interstitial O in amorphous In-Ga-Zn oxide (In:Ga:Zn = 2:1:2), at a site where it rests at charge 0 as a peroxide ion, with O bonded to Zn at 2.10 Å, In at 2.20 Å, In at 2.23 Å, and O bonded to In at 2.30 Å, In at 2.41 Å, In at 2.44 Å
functional: DFT-HSE06
remark: a learned potential made the glass; not checked against measurements, and a related check on crystals missed; the RPA puts such levels lower in energy; one site in one model
(0/2−) charge transition level below the CBM: 0.91 eV